DFT results

[PW91] monoclinic W2MoSiGe5 (space group No. 5): volume per atom = 15.3 Å3/atom